First-principles data

Crystal, Theory, Length of the breaking Al-N bond in the transition state [Å], "Imaginary frequency of the transition state (magnitude, rigid slab) [cm-1]", "q_ads(TS), net Bader charge [e]", ΔE_ZPE‡ for the forward reaction [eV]
elementary step Al(N(CH3)2)I* → AlI* + N(CH3)2* on Al-terminated D0_23 ZrAl3(110), rev-vdW-DF2, 3.13, 123, -0.99, -0.04